At the transition-state theory on HSE06-D3(BJ)//r2SCAN+rVV10 with a ωB97M-V cluster correction level, the reaction O-SnBr3* + H2O → O-SnBr2(OH)* + HBr (co-reactant's ligand exchange; following O-H* + SnBr4 → O-SnBr3* + HBr; the grafted Sn is bonded to one O of the surface) on α-cristobalite SiO2(101) with a single-silanol surface concentration of 4.9 × 10¹⁴ cm⁻² (computational cell spanning 1.63 nm^2) (remark: r2SCAN+rVV10 missed its lab check on barriers; the products lie above the transition state) shows a log10(k/s⁻¹) from the adsorbed state at 400 °C of 3.4.

According to transition-state theory on r2SCAN+rVV10, the reaction N-Zr(NH2)(NMe2)2* + NH3 → N-Zr(NH2)2(NMe2)* + HNMe2 (co-reactant's ligand exchange; following N-H* + Zr(NMe2)4 → N-Zr(NMe2)3* + HNMe2 and then N-Zr(NMe2)3* + NH3 → N-Zr(NH2)(NMe2)2* + HNMe2; the grafted Zr is bonded to one NH and one NH2 of the surface) on (0001) surface of β-Si3N4 covered with NH2 (6.0 nm⁻²) and NH (6.0 nm⁻²) (computational cell spanning 1.50 nm^2) (remark: this method missed its lab check on barriers; the products lie above the transition state) has a log10(k/s⁻¹) from the adsorbed state at 300 °C of 6.9 and a log10(k/s⁻¹) from the adsorbed state at 400 °C of 7.9.